Computed values

gas-phase dissociative ionization e⁻ + Rh(OMe)3 → Rh(OMe)2⁺ (rearranged) + OCH3 + 2 e⁻ by PBE0-D3(BJ)//ωB97X-D3(BJ) (remark: not checked against measurements) -> thermochemical threshold energy at 0 K 9.31 eV